Calculated properties

When the band of the twist of CH2 bonded to two C (mixed with the wag of CH2 bonded to C and Si; one mode per cell) at the reacting site after the step O-H* + Si(nPr)(OMe)3 → O-Si(nPr)(OMe)2* + MeOH on α-cristobalite SiO2(101) with a single-silanol density of 4.9 nm⁻² (1.6 nm² cell) is calculated with DFT-PBEsol (remark: such values missed their lab check in r2SCAN+rVV10; the product may have lower forms), the harmonic vibrational wavenumber ν̃ is 1267 cm-1.

When an antiparallel bilayer of CdI2-type ZnCl2 on H-MoTe2 with its upper layer shifted 5/6 of the cell's long diagonal from AbA AcB stacking (sites lettered from the bottom, anions in capitals, strained to a common lattice, AbA BaC is at 1/3) is calculated with r2SCAN+rVV10 (remark: not checked against measurements), the energy measured from that of the AbA BaC registry is 35.83 meV per unit cell, the d_int (distance between the layers' facing atomic planes) is 3.753 Å and the potential step ΔV (upper minus lower vacuum) is 99.5 mV.